First-principles data

Compound & Symmetry & Theory & Remark & Formation enthalpy [eV/atom] \\
\hline
TaNi2 & Immm & r2SCAN & - & -0.31 \\
Cu1 Hf2 Nb2 & I4/mmm, No. 139 & r2SCAN & - & -0.06 \\
As4 Cd1 Si2 Zn1 & I$\bar{4}$, No. 82 & PET-MAD-S 1.6+D3(BJ) (machine-learned potential) & - & -0.22 \\
Cu1 Hf2 Nb1 Ru2 & P4mm, No. 99 & HSE06 & - & -0.55 \\
Cs2 F5 Mn1 & P4/mmm, No. 123 & HSE06 & - & -2.90 \\
Mg1 Se1 Te2 Zn2 & P3m1, No. 156 & MS-PBEl & - & -0.63 \\
Sn4Pb2SiC & I-4 & MS2 & doubtful: it includes the strain energy of another functional's geometry & 0.45 \\
Sn2SiGe3 & P3m1 & LDA & - & 0.08 \\